First-principles data

* nickel nitride Ni$_2$N in Pnnm: SevenNet-0 (machine-learned potential) (remark: doubtful: it relaxed to a cell whose proportions differ from the given one's by over 8%) θ$_D$ from elastic constants 288.0 K
* MgZnSi in P42/mmc, 1 + 1 superlattice: DFT-r2SCAN θ$_D$ from elastic constants 424.3 K
* Zr2SnPt in Amm2, 1 + 1 superlattice: MACE-MPA-0 (machine-learned potential) θ$_D$ from elastic constants 246.9 K
* lutetium scandium copper silicide LuScCu$_2$Si$_2$ in P$\bar{3}$m1, 1 + 1 superlattice: SevenNet-0 (machine-learned potential) θ$_D$ from elastic constants 299.1 K
* ordered RbSr$_{0.5}$Ca$_{0.5}$P in P$\bar{4}$m2: DFT-PBEsol θ$_D$ from elastic constants 188.7 K
* NiCoPdPt$_3$Ge$_6$ in Pm: MACE-MPA-0 (machine-learned potential) θ$_D$ from elastic constants 244.1 K
* NiSiGe in P4/mmm, 2 + 2 superlattice: DFT-PBEsol θ$_D$ from elastic constants 360.1 K
* Cr4BC in P4/nbm, 1 + 1 superlattice: DFT-PBEsol θ$_D$ from elastic constants 817.2 K
* Ga$_2$AlIr$_2$YLa in Cm, 1 + 1 superlattice: MACE-MPA-0 (machine-learned potential) θ$_D$ from elastic constants 256.5 K
* NbVFe in Pmmn, 2 + 2 superlattice: DFT (LDA) θ$_D$ from elastic constants 429.3 K
* ordered Pd$_3$Al$_{0.5}$In$_{0.5}$ in R$\bar{3}$m, 2 + 2 superlattice: DFT-PBEsol θ$_D$ from elastic constants 298.7 K
* TiTaRe2Mo2 in Imm2, 1 + 1 superlattice: PET-OMAD-S (machine-learned potential) θ$_D$ from elastic constants 290.1 K
* MgZnS2 in P3m1, 1 + 1 superlattice: WC θ$_D$ from elastic constants 323.0 K
* GaHg$_2$CuSe$_2$S$_2$ in Fmm2, 1 + 1 superlattice: SevenNet-0 (machine-learned potential) θ$_D$ from elastic constants 173.4 K
* hafnium vanadium arsenide HfV$_2$As in Cmcm: PET-MAD-S 1.6 (machine-learned potential) θ$_D$ from elastic constants 344.7 K
* Sr2LiCuP2 in Pmm2, 1 + 1 superlattice: DFT-HSE06 θ$_D$ from elastic constants 371.1 K